amorphous In-Ga-Zn-O (In:Ga:Zn = 2:2:1), O atom (bonded to 1 In, 2 Ga and 1 Zn; 3.35 Å from the defect) at interstitial H (charge +1; as a hydroxyl; nearest metals In at 2.6 Å, Ga at 2.6 Å, In at 2.7 Å, Ga at 2.7 Å and Ga at 3.0 Å) / r2SCAN meta-GGA (remark: such values missed their lab check; a learned potential made the glass) / electric quadrupole coupling constant C_Q of the O-17 nucleus 3.92 MHz / EFG tensor asymmetry 0.83
amorphous InGaZnO4 (cooled at 3 K/ps), O atom (bonded to 1 In, 1 Ga and 1 Zn; 3.00 Å from the defect) at an O vacancy holding one H (charge -1; as H on metal; the missing O was bonded to 2 Ga and 2 Zn; nearest metals Zn at 1.3 Å, Zn at 1.6 Å, Ga at 2.3 Å, In at 2.8 Å and Ga at 3.2 Å) / r2SCAN meta-GGA (remark: such values missed their lab check; a learned potential made the glass; it may ionize in a larger cell; metals trap two of the electrons, and in HSE06 such forms are almost never as stable as charge +1) / electric quadrupole coupling constant C_Q of the O-17 nucleus 5.30 MHz / EFG tensor asymmetry 0.69
amorphous In-Ga oxide (In:Ga = 1:1), O atom (bonded to 2 In and 1 Ga; 2.81 Å from the defect) at an O vacancy holding two H (charge 0; as two H on metals; the missing O was bonded to 1 In and 2 Ga; nearest metals Ga at 1.8 Å, In at 2.1 Å, Ga at 2.9 Å, Ga at 3.0 Å and Ga at 3.3 Å) / LAK on r²SCAN geometries (remark: such values missed their lab check; a learned potential made the glass; includes a lasting rearrangement of the glass) / electric quadrupole coupling constant C_Q of the O-17 nucleus 5.23 MHz
amorphous In-Ga-Zn oxide (In:Ga:Zn = 2:1:1), O atom (bonded to 2 In and 1 Ga; 3.05 Å from the defect) at an O vacancy holding one H (charge -1; as H on metal; the missing O was bonded to 3 In and 1 Zn; nearest metals Zn at 1.9 Å, In at 2.2 Å, In at 2.2 Å, In at 2.8 Å and Zn at 3.5 Å) / r2SCAN meta-GGA (remark: such values missed their lab check; a learned potential made the glass; it may ionize in a larger cell; metals trap two of the electrons, and in HSE06 such forms are almost never as stable as charge +1) / electric quadrupole coupling constant C_Q of the O-17 nucleus 4.26 MHz / EFG tensor asymmetry 0.31